First-principles data

- TaTiRu2Rh2Co2 (space group Pmmm), (001)-plane biaxial strain: +1.2%: DFT (PBEsol) longest Ta–neighbour distance in the first coordination sphere 2.683 Å, ε⊥ (normal to the (001) plane) -1.198 %
- TaSiCSn (space group Pmm2), -0.5% uniaxial strain along [001]: DFT (PBE) longest Ta–neighbour distance in the first coordination sphere 3.110 Å
- LuGaAl2O6 (space group R3): SCAN (remark: doubtful: it includes the strain energy of another functional's geometry) formation energy from the elements -3.13 eV per atom
- YInGa2O6 (space group Cm), uniaxial [100] strain of +2.4%, laterally clamped: DFT (PBE) effective mass of electrons 0.26 m₀
- Ti3GeO8 (space group P3m1), (11-20)-plane biaxial strain: -1%: DFT (PBEsol) cell parameter a 5.824 Å, unit-cell parameter c 9.466 Å, calculated density 2.032 g/cm^3, mean nearest-neighbour distance 1.778 Å, shortest center-to-vertex distance in the O coordination polyhedron 1.751 Å, longest O–neighbour distance in the first coordination sphere 1.805 Å
- TaWC2 (space group Pmm2), (001)-plane biaxial strain: +1%: rSCAN computed band gap 0.00 eV
- alpha-quartz SiO2 (space group P3_221), 3 GPa: DFT-LDA (remark: doubtful) directionally averaged hole effective mass (harmonic mean) 3.236 m₀
- RuWCN (space group Pmn2_1): PET-MAD-S 1.6 (machine-learned potential) Hill shear modulus 59.97 GPa, E_Hill 167.6 GPa
- BaCaO2 (space group P4/mmm): DFT (PBE) mean atomic volume 18.7 Å³/atom
- InGaO3 (space group R3c): PET-OMAD-S (machine-learned potential) Hill shear modulus 74.81 GPa, E_Hill 195.9 GPa, elastic constant C11 317.6 GPa, elastic constant C12 148.5 GPa, elastic constant C13 102.1 GPa, elastic constant C33 234.2 GPa
- Ca3SnI8 (space group P3m1), +1% biaxial strain in (0001), no Poisson relaxation: rev-vdW-DF2 strain energy per atom 0.887 meV per atom, mean in-plane stress σ∥ (positive = tensile) 0.368 GPa
- MgZnSiO4 (space group I2_12_12_1), uniaxial [010] strain of +1.5%, laterally clamped: MACE-MPA-0 (machine-learned potential) strain energy per atom 1.045 meV per atom, longitudinal stress in uniaxial tension (+) or compression (−) 1.913 GPa